Formula; Space group; Method; B_0 [GPa]
ZrSn₃S₄Se₄; P3m1; PET-MAD-S 1.6+D3(BJ) (machine-learned potential); 38